RhPt3In (space group Cmcm), (001) surface, 3.9 Å film | r2SCAN meta-GGA | work function 5.1 eV